DFT results

| formula | space group | system | method | remark | ΔE vs. C222 order [meV/atom] |
|---|---|---|---|---|---|
| Ca2Al3Ga5 | P2 | - | PET-OMAD-S (machine-learned potential) | - | 51.36 |
| orthorhombic Lu2Co3NiSi4 | Ibam, orthorhombic | ordered, space group Ibam, 25% unlike pairs | BEEF-vdW | doubtful: it includes the strain energy of another functional's geometry | -3.330 |
| Mg2CdHg2Te5 | C2 | - | CAM-B3LYP | doubtful: it includes the strain energy of another functional's geometry | 0.641 |
| orthorhombic Ta2Ni3PdAu2 | I2_12_12_1, orthorhombic | - | DFT (LDA) | doubtful: it includes the strain energy of another functional's geometry | -27.01 |
| tetragonal La2CoIr3B4C2 | P-4m2, tetragonal | - | BEEF-vdW | doubtful: it includes the strain energy of another functional's geometry | -2.526 |